DFT results

Crystal & Symmetry & System & Functional & Remark & Result \\
\hline
m-HfO₂ & - & Ca_Hf defect, M_tot = 1 μ_B at q = -1, M_tot = 0 μ_B at q = -2 & r2SCAN + one-dimensional multiphonon theory with HSE06 coupling & one charge is never the lowest (negative U); the host also self-traps holes; from an extrapolated curve; near or past the s-wave limit, so it only shows fast capture; such values missed their lab check badly, and real capture can be far faster & direct multiphonon-emission cross section for valence-band hole capture at 300 K, q = -2 5.3e-13 cm² \\
alpha-quartz SiO2 & P3221 & N on O's site next to interstitial Cu, charge -1, spin 1/2, about C1 symmetry, nucleus: Si with 4 O at 1.65 to 1.74 Å and 1 Cu at 2.31 Å, 2.31 Å from the atom with the most spin & HSE06 & this charge is never the stable one & integrated spin magnetization in the atom's Voronoi volume 0.249 electrons; s-projected spin magnetization within the atom's PAW sphere 0.042 electrons; p-orbital spin population in the atom's PAW sphere 0.065 electrons; d-orbital spin population in the atom's PAW sphere 0.026 electrons \\